When an extra In atom in hydrogenated amorphous silicon nitride (SiN:H) with 20% H (Fermi level at mid-gap) is calculated with r2SCAN+rVV10 on r2SCAN geometries (remark: not checked against measurements; the glass is a bond-switching model; the guest binds to a flaw of the glass in some cells), the preferred charge state is 1 e.

We ran r2SCAN on r2SCAN+rVV10 geometries on a surface O atom (bonded to 3 Al; accepting an H bond from O; 2.9 Å below the adsorbate-free surface's top heavy atom) beside intact adsorbed SiCl4 on amorphous Al2O3 with 7.2 OH per nm² (coverage 0.90 per nm²) (remark: one small patch, and a learned potential made the glass; the surface is metastable, as it has a lower form; a bond of the surface opens) and found that its Bader charge on O in the ground state is -1.64 e and its O Bader charge (core-hole state, incl. hole charge) is -0.94 e.

When gaseous WHCl5⁻ (doublet, anion of: pentachlorohydridotungsten) is calculated with ωB97X-D3(BJ), the ZPE is 0.363 eV, the lowest harmonic vibrational frequency is 39 cm⁻¹ and the highest harmonic vibrational frequency is 2073 cm⁻¹.

When surface-bound COOH on silicon-terminated tetragonal MoSi2(112) is calculated with RPBE//rev-vdW-DF2 (remark: the same calculation in rev-vdW-DF2 missed its lab check), the formation energy referenced to gas-phase H2O, CH4 and H2 is 2.26 eV.

We ran scalar-relativistic r2SCAN on a free pair of neutral boron and rubidium atoms (lowest of the calculated electronic states) and found that its energy gap between the two lowest electronic configurations found at 0.4 Å is 0.53 eV, its energy gap between the two lowest electronic configurations found at 0.45 Å is 0.46 eV, its energy gap between the two lowest electronic configurations found at 0.5 Å is 0.50 eV, its energy gap between the two lowest electronic configurations found at 0.6 Å is 0.39 eV, its energy gap between the two lowest electronic configurations found at 0.7 Å is 0.64 eV and its energy gap between the two lowest electronic configurations found at 2.2 Å is 0.78 eV.

We ran r2SCAN+rVV10 on Hf0.5Zr0.5O2 (monoclinic, P21/c) (epitaxially strained to the (111) plane of the polar phase at 0% biaxial strain, in its own lowest-energy orientation, single Hf16Zr16O64 SQS) (remark: not checked against measurements; the monoclinic phase is strongly distorted) and found that its ε_r^S (static, mean) is 25.2, its low-frequency clamped dielectric constant normal to the film, long axis at about 55° and twofold axis at about 55° to the normal, normal within its acute angle is 21.6, its tr(ε_∞)/3 is 4.71, its lowest principal static κ at fixed strain is 16.0, its median principal value of the static relative permittivity tensor, constant strain is 23.5 and its largest principal static dielectric constant at fixed strain is 36.1.

We ran ωB97M-V//ωB97X-D3(BJ) on the ionizing collision of an electron with a free BCl3 molecule producing BCl2 + Cl⁺ + 2e (remark: not checked against measurements) and found that its thermodynamic threshold (T = 0 K) is 18.15 eV.

We ran HSE06 on r2SCAN geometries on an H atom (neighbours Ga at 1.72 Å (which has 3 O), In at 2.09 Å (4 O), In at 2.18 Å (5 O); nearest O at 2.45 and 2.48 Å; H at 2.08 Å) at an O vacancy holding two H (charge 0; as two H on metals; the missing O was bonded to 2 In and 2 Ga; nearest metals Ga at 1.7 Å, Ga at 2.2 Å, In at 2.4 Å, In at 2.4 Å and Zn at 3.6 Å) in amorphous InGaZnO_x (In/Ga/Zn molar ratio 4/2/3) (remark: such values missed their lab check, which had only other elements; a learned potential made the glass) and found that its ²H quadrupole coupling constant C_Q is 0.054 MHz and its η_Q is 0.44.

When subsurface interstitial H in stepped Ir(211) (7 H adatoms per cell (9.6 nm⁻²), the most weakly bound one moved to its preferred subsurface site no deeper than 2.15 Å while the rest remain adsorbed) is calculated with rev-vdW-DF2, the maximum host displacement Δr_max due to all H atoms in the cell is 0.10 Å and the total host strain energy E_strain from all H atoms in the cell is 0.31 eV.

We ran scalar-relativistic Hartree-Fock on a free pair of neutral calcium and ruthenium atoms (lowest electronic state found, head-on collision, vs. center-of-mass energy) (remark: not checked against measurements) and found that its turning-point distance for a collision energy of 3000 eV is 0.3957 Å.

We ran HSE06 ΔSCF on r2SCAN+rVV10 geometries on a Zn atom (bonded to 2 Cl, and to 2 O of the surface) of intact adsorbed ZnCl2 on InGaZnO4 (amorphous, bare surface) (adsorbate coverage of 0.86 per nm²) (remark: its lab check passed, but had no case like this; one small patch, and a learned potential made the glass) and found that its Zn 2p3/2 chemical shift referenced to the substrate's own Zn 2p3/2 line is 1.22 eV.

We ran RPBE//rev-vdW-DF2 on the reaction SiN(C(CH3)(NCH3))(CH3)* → Me-amd* + Si* on Rh(111) (Me-amd: N,N'-dimethylacetamidinate) and found that its activation barrier relative to the adsorbed reactant is 0.72 eV.

We ran r2SCAN on r2SCAN+rVV10 geometries on one CH4 molecule in porous organosilicate glass (SiCOH) with a CH3:Si ratio of 2:3 (Si27C18O45H54 model) (at one cell's lowest site, centred 2.9 Å from the nearest atom of the undisturbed glass, closest contacts H to H 2.53 Å and H to H 2.56 Å) (remark: not checked against measurements; the glass is a bond-switching model) and found that its E_sol (vs. free gas, < 0 if bound) is -0.09 eV.

We ran PBE0-D3(BJ) on gaseous BiCl2(NMe2) and found that its molecular dipole moment is 3.68 D, its ε_HOMO is -6.82 eV, its calculated ε_LUMO − ε_HOMO is 5.00 eV, its ZPE correction to the electronic energy is 219.4 kJ mol⁻¹, its standard molar entropy S°_m(298 K) is 419 J/(mol K) and its harmonic frequency of the strongest IR band is 963 cm⁻¹.

We ran ωB97M-V//ωB97X-D3(BJ) on the gas-phase dissociative electron attachment e⁻ + imidazole → C3H3N2 (SMILES C1=CN=C[N]1) + H⁻ (remark: not checked against measurements) and found that its thermodynamic threshold (T = 0 K) is 3.31 eV.

We ran r2SCAN+rVV10 on Mg-doped monoclinic Hf0.5Zr0.5O2 (P21/c) with Mg on 6.25% of cation sites and charge-compensating vacancies on 3.12% of O sites (epitaxially strained to the (111) plane of the polar phase at +2% biaxial strain, in its own lowest-energy orientation, single Hf15Zr15Mg2O62 SQS) and found that its mean Bader charge on Mg atoms is 1.77 e, its mean Bader charge on Hf atoms is 2.71 e, its mean Bader charge on Zr atoms is 2.68 e and its mean Bader charge on O atoms is -1.36 e.

When the reaction SbCl3(g) → SbCl2* + Cl* (dissociative adsorption) at two bonded surface atoms (bare Si and bare Si) on otherwise hydrogen-terminated Si(110) surface (surface cell area 1.25 nm²) is calculated with rev-vdW-DF2//r2SCAN+rVV10 (remark: not checked against measurements), the reaction energy from separated reactants to product is -2.67 eV.

We ran PBEsol + defect scattering theory on In on Al's site in CuAl2 [I4/mcm] (remark: not checked against measurements) and found that its orientationally averaged specific residual resistivity (dilute limit) is 0.518 μΩ cm per at.%.

When an O atom (in C3H5O2; bonded to C, and to Hf of the surface; one of 2 alike) of reacted EtCOOH (split into C3H5O2 (on Hf) and H (on O)) on HfO2(-111) (monoclinic, hydroxylated, 2.3 terminal OH nm⁻² + 2.3 bridging OH nm⁻²) (adsorbate coverage of 0.76 per nm²) is calculated with HSE06 ΔSCF on r2SCAN+rVV10 geometries (remark: not checked against measurements; other products may be lower), the core-level O 1s binding-energy shift (relative to O bonded to C in gaseous EtCOOH) is -0.96 eV.

We ran r2SCAN+rVV10//rev-vdW-DF2 on the reaction Ru(CH3C(CH)CHC(CH2)CH3)(dmpd)* → Ru(dmpd)* + CH3C(CH)CHC(CH2)CH3* on Ru(10-15) (dmpd: 2,4-dimethylpentadienyl) (remark: this method puts whole depositions too far uphill) and found that its energy change of the surface reaction, each species adsorbed on its own is -0.51 eV.

When the H adatom on β-Si3N4(0001) bearing 6.0 NH2 and 6.0 NH groups per nm² (0.67 adsorbates per nm²) is calculated with rev-vdW-DF2//r2SCAN+rVV10 (remark: not checked against measurements; a self-trapped state could be lower), the energy of adsorption, negative when adsorption is favorable is -0.49 eV and the adsorption energy using one-half the total energy of free H2 as the zero is 1.94 eV.

When the reaction [C11H19O2]* + MoCl5 → Cl* + [C11H19O2]MoCl4 at a full inhibitor layer of 2,2,6,6-tetramethyl-3,5-heptanedione (enol) (bound by Hthd + OH* → C11H19O2* + H2O; 1.4 per nm²) on amorphous SiO2 surface with an OH density of 4.1 nm⁻² (1.45 nm² surface unit cell) is calculated with r2SCAN+rVV10 (remark: not checked against measurements; from a constrained structure, not a true saddle; one patch of a glass that a learned potential made; the reference layer relaxed to a lower form; the slab has a lower form), the E_TS relative to the separated reactants is 3.28 eV and the activation energy from the adsorbed state is 3.94 eV.

When the gas-phase ion-pair formation e⁻ + Cu(nacnac)(CO) → Cu(CO)⁻ (as loosely held pieces) + nacnac⁺ (rearranged) + e⁻ (nacnac: N,N'-dimethyl-2,4-pentanediiminato) is calculated with r2SCAN-D4//ωB97X-D3(BJ) (remark: not checked against measurements; a ground state's spin is unsure), the thermodynamic threshold (T = 0 K) is 8.70 eV.

When the reaction B-O + HF → B-F + H-O of one molecule with one B-O bond in B-doped silica glass with B/Si = 4/15 (simulated as Si30B8O72) (for cleavage of one typical 1.36 Å bond between the B under attack (bound to 3 O) and the departing O (bound to 1 B and 1 Si, bond angle 143°)) is calculated with rev-vdW-DF2 on r2SCAN+rVV10 geometries (remark: barely checked against measurements; the glass is a bond-switching model; probably about 0.2 eV too low, to judge by coupled cluster on molecules), the transition-state energy relative to the gas-phase molecule and pristine glass is 0.65 eV and the activation energy relative to the molecule's lowest-energy state next to the bond is 0.98 eV.

When the dipolar dissociation (DD) channel e⁻ + IrH(CO) → H⁻ + [Ir(CO)]⁺ + e⁻ (gas phase) is calculated with PBE0-D3(BJ)//ωB97X-D3(BJ) (remark: not checked against measurements; includes a large, rough spin-orbit shift), the thermodynamic threshold (T = 0 K) is 10.67 eV.

When near-interfacial V_O in an amorphous Al2O3/In3GaZn2O8 bilayer, both layers amorphous (1.4 Å into the amorphous Al2O3 from interface 2, total charge 0, reaction: the O vacancy + H2 → 2 H on its cations) is calculated with RPBE (remark: one path at one site in one model; not checked against measurements), the E_TS relative to neutral site + H2(g) is 1.96 eV and the energy of the final state with respect to the neutral site plus free H2 is -0.08 eV.

We ran HSE06-D3(BJ)//r2SCAN+rVV10 on tetrakis(dimethylamido)hafnium adsorbed on a full inhibitor layer of bis(dimethylamino)dimethylsilane (bound by SiMe2(NMe2)2 + 2 H* → SiC4H13N* + C2H7N; 2.0 per nm²), less one molecule per cell, on amorphous WO3 with an OH density of 4.1 nm⁻², as a model of native W oxide (1.46 nm² surface unit cell) (remark: not checked against measurements; one patch of a glass that a learned potential made) and found that its molecular E_ads, negative for exothermic adsorption is -0.97 eV.

We ran HSE06 on r2SCAN geometries on an In atom (bonded to 5 O; 2.71 Å from the defect) at interstitial H (charge +1; as a hydroxyl; nearest metals In at 2.5 Å, Zn at 2.5 Å, In at 2.7 Å, In at 2.7 Å and Zn at 2.7 Å) in amorphous InGaZnO_x (In/Ga/Zn molar ratio 1/1/2) (remark: such values missed their lab check, which had only other elements; a learned potential made the glass) and found that its nuclear quadrupole interaction constant C_Q(¹¹⁵In) is 204 MHz.

We ran r²SCAN on vacancy-mediated magnesium diffusion in TaSi2 [#180] (replacing silicon, with a silicon-site vacancy as its partner) (remark: this method missed its lab check) and found that its extrinsic diffusion activation energy (fixed vacancy concentration) is 0.95 eV.

We ran scalar-relativistic LDA on a free pair of neutral aluminum and antimony atoms (lowest state found, classical two-body scattering using the repulsive portion of V(R), COM collision energy) (remark: not checked against measurements) and found that its transport cross section at 100 eV is 3.82 Å², its transport cross section at 300 eV is 2.31 Å² and its transport cross section at 1000 eV is 1.19 Å².

When Pt_Si in PtSi(011) (Si termination, depth 5.1 Å) (shortest axis b, longest axis c) is calculated with rev-vdW-DF2, the height of Pt relative to the top atomic plane of the clean surface is -5.07 Å, the Pt off-centering distance is 0.24 Å, the closest platinum–silicon contact distance is 2.45 Å, the interatomic distance between Pt and the closest other Pt is 2.68 Å, the q_Bader(Pt) is -0.61 e and the maximal displacement magnitude among host atoms is 0.44 Å.

When Ru(CH2CHCHCH2)(CO)2 + H2 → RuH2(CH2CHCHCH2)(CO)2 (gas phase, oxidative addition) is calculated with ωB97X-D3(BJ) (remark: a species has a lower, rearranged form), the reaction entropy change ΔS at 298 K and a pressure of 1 bar is -116.3 J/(mol K) and the zero-point energy correction to the reaction enthalpy is 16.5 kJ mol⁻¹.